Computed values

With PBEsol, we obtain for the (02-21) Li2Cu3Ga surface (space group #166) a surface energy of 1.28 J/m².

Calculations on the (210) CaNbO3 surface (space group #62) with r²SCAN+rVV10 yield a surface energy of 1.63 J/m².

With r²SCAN+D4, we obtain for the (100) orthorhombic BiSbSe3 surface (space group #62) a surface energy of 0.19 J/m².

Calculations on the (100) surface of Si6O11(C4H10N2)(OH)2 (space group C2/c) with r2SCAN (remark: may be polar) yield a surface energy of 1.53 J/m².

Calculations on the (10-14) surface of Sc16O15 (space group R-3m) with r²SCAN+rVV10 yield a surface energy of 1.33 J/m².

Calculations on the (10-2) Ca2ZnIrO6 surface (space group #14) with r2SCAN yield a surface energy of 1.15 J/m².

Calculations on the (110) surface of Li2MgGe (space group F-43m) with r²SCAN+rVV10 yield a surface energy of 0.90 J/m².

Calculations on the (111) Nb3Mo surface (space group #223) with r2SCAN yield a surface energy of 2.48 J/m².

With r²SCAN+rVV10, we obtain for the (150) surface of LaSnBi (space group Cmcm) a surface energy of 0.92 J/m².

With r2SCAN, we obtain for the (112) SrMg6In2 surface (space group #123) a surface energy of 0.67 J/m².

Calculations on the (010) CuAsTe surface (space group #62) with PBEsol yield a surface energy of 0.43 J/m².

Calculations on the (210) WSi surface (space group #198) with r2SCAN yield a surface energy of 2.53 J/m².

Calculations on the (11-20) surface of Rh4GaGe3 (space group R3) with r2SCAN yield a surface energy of 1.31 J/m².

With r²SCAN+rVV10, we obtain for the (0001) TiRh3Zn2 surface (space group #164) a surface energy of 2.55 J/m².

With r2SCAN, we obtain for the (210) surface of Zr4TaAl3 (space group I4/mcm) a surface energy of 1.94 J/m².

Calculations on the (101) surface of Zr2O (space group Pbcn) with r2SCAN yield a surface energy of 2.01 J/m².

With r²SCAN+rVV10, we obtain for the (10-10) Zn3Al2Te6 surface (space group #146) (remark: may be polar) a surface energy of 0.53 J/m².

Calculations on the (21-5) surface of AsTeSe (space group C2/m) with r²SCAN+rVV10 yield a surface energy of 0.26 J/m².

Calculations on the (110) Nb5P4 surface (space group #87) with r2SCAN yield a surface energy of 1.00 J/m².

With r2SCAN, we obtain for the (100) Ag8Zn3Sc4ZrF28 surface (space group #1) a surface energy of 0.40 J/m².

Calculations on the (01-18) Zr5Pb2C3 surface (space group #166) with r2SCAN yield a surface energy of 1.71 J/m².

Calculations on the (11-20) surface of Hf4Ru5In (space group R-3m) with r2SCAN yield a surface energy of 2.40 J/m².

Calculations on the (311) CaGdAl4 surface (space group #216) with r2SCAN yield a surface energy of 1.14 J/m².

Calculations on the (111) Ba3Pb2(BO3)3Br surface (space group #20) with r2SCAN (remark: perhaps lowered by a distortion) yield a surface energy of 0.60 J/m².